Calculated properties

1. Co8Ir15Zn9(0001) surface (#156): PET-MAD, on structures that it relaxed and DFT didn't (remark: on the Ir3Zn side of (0001), next to Ir) barrier to splitting gaseous N2 by a learned potential, which relaxed the structures 2.20 eV, barrier to splitting adsorbed N2 by a learned potential, which relaxed the structures 2.46 eV, transition-state energy for splitting N2 by a learned potential, which relaxed the structures 2.20 eV
2. TaPd24Cu2Zn10Al11(11-20) surface (#164): PET-MAD, on structures that it relaxed and DFT didn't (remark: on the TaPd12Cu2Zn4Al5 side of (11−20), next to Al, Pd and Ta) barrier to splitting gaseous N2 by a learned potential, which relaxed the structures 0.37 eV, barrier to splitting adsorbed N2 by a learned potential, which relaxed the structures 1.09 eV, transition-state energy for splitting N2 by a learned potential, which relaxed the structures 0.37 eV
3. Sc2Si3(131) surface (#63): PET-MAD, on structures that it relaxed and DFT didn't (remark: on (131), next to Sc and Si) barrier to splitting gaseous N2 by a learned potential, which relaxed the structures 0.33 eV, energy of N2's fragments side by side by a learned potential, which relaxed the structures -2.54 eV
4. YMo4Ge2(110) surface (#58): PET-MAD, on structures that it relaxed and DFT didn't (remark: on the Mo side of (110), with the saddle 0.52 eV below the gas) barrier to splitting gaseous N2 by a learned potential, which relaxed the structures 0.00 eV